Simulation summary

Crystal & Symmetry & Case & Functional & Remark & Result \\
\hline
InGaAl2N4 & P-42m & +0.5% biaxial strain in the (001) plane & PBEsol & - & E(ε) − E(0) 0.387 meV per atom; avg. in-plane stress (+ = tension) 1.116 GPa \\
Co1 Ir2 & No. 164 & biaxially strained by +2% in the (0001) plane & PBE & - & net magnetization 0.54 μB per atom \\
Al2PAs & R3m & -1.2% biaxial strain in the (11-20) plane & PBEsol & - & relative change in the (11$\bar{2}$0) interplanar spacing 0.819 % \\
Se1 Te7 V2 W2 & No. 6 & - & optB88-vdW & - & E$_{form}$ -0.18 eV/atom \\
Cd1 Mg4 S5 & No. 160 & - & PBE+D3(BJ) & - & volume 23.3 Å^3/atom \\
PbZnSe2 & - & sheet, +4.5% biaxial strain in its plane & PET-OMat-S+D3(BJ) (machine-learned potential) & without LO-TO splitting & top zone-centre optical mode 206 1/cm \\
InGaAl2O6 & Cm & -2% uniaxial strain along [100] & SevenNet-0 (machine-learned potential) & - & volume 10.9 Å^3/atom \\
P1 S1 Se1 & No. 12 & - & PBE+D3(BJ) & - & hole effective mass (harmonic mean over directions) 0.271 m₀ \\